According to r²SCAN, hydrogen interstitial (H_i) in amorphous InGaZnO4 (site average, O bonded to 2×In + 1×Zn) (remark: a learned potential made the glass; not checked against measurements) has a relative site energy versus the average O site (q = +1) of -0.34 eV.